Computed values

ordered Hg0.375Cd0.625S0.875Se0.125 (space group P3m1, No. 156) (same cell size and shape as Hg3Zn5S7Se) was studied in r²SCAN, where its calculated band gap equals 0.63 eV. Ta2NbMo3 (space group I4/mmm) was studied in mTASK, where its calculated band gap equals 0.00 eV. Within DSH, wolframite-type NbInO4 is found to have a calculated band gap of 5.75 eV. Al6NP4As (space group P3m1, No. 156) (pressurized to 4 GPa) was studied in PBEsol+D3(BJ), where its calculated band gap equals 0.25 eV. SnZnSe2 (space group P3m1) (at 4 GPa) was studied in evGW@r²SCAN, where its calculated band gap equals 0.47 eV. Within HISS+SOC, ordered K0.2Na0.8I (space group Immm, No. 71) is found to have a calculated band gap of 4.62 eV. Within LDA, SbAs5S3Se6 (space group Cm, No. 8) is found to have a calculated band gap of 0.42 eV. Within r²SCAN, Pb6STe5 (space group C2/m, No. 12) (under biaxial strain of +2% in the (010) plane) is found to have a calculated band gap of 0.83 eV. InScMgSiO6 (space group R3, No. 146) was studied in HSE12s, where its calculated band gap equals 5.45 eV. the Nb-Cr-Mo compound Nb2Cr3Mo (space group R-3m, No. 166) was studied in r²SCAN, where its calculated band gap equals 0.00 eV. Pt3Si (platinum silicide) (space group C2/m, No. 12) (under biaxial strain of -1.5% in the (001) plane) was studied in HSE06, where its calculated band gap equals 0.00 eV. ilmenite-type ZnSiO3 ([0001] axis strained uniaxially by +1.2%) was studied in HSE06, where its calculated band gap equals 5.77 eV. Within WC, ordered Al0.5Ga0.5N (space group P3m1, No. 156) (ordered, space group P3m1, 12% unlike pairs) is found to have a calculated band gap of 2.50 eV. InAg2LaO2Se2 (space group P4mm, No. 99) was studied in r²SCAN, where its calculated band gap equals 0.00 eV. Within GGA-PBEsol, the Nb-Ag compound Nb5Ag2 (space group I4/mmm, No. 139) is found to have a calculated band gap of 0.00 eV. TaNb11 (space group Immm) was studied in GGA-PBEsol, where its calculated band gap equals 0.00 eV.